| crystal | space group | system | method | result |
|---|---|---|---|---|
| Cd2ZnS3 | I-4m2 | +2% uniaxial strain along [100] | r2SCAN | computed E_gap 1.73 eV |
| InCo3Ga2O9 | Cmcm, orthorhombic | - | PBE+U | volume per atom 10.9 A^3/atom |
| NaLiBi2O6 | Cmmm, orthorhombic | - | MACE-MPA-0 (machine-learned potential) | bulk modulus B0 100 GPa |
| vacancy-ordered double perovskite caesium hexachloroplumbate(IV) | Fm-3m, cubic | - | GLLB-SC | computed minimum direct energy gap 3.098 eV |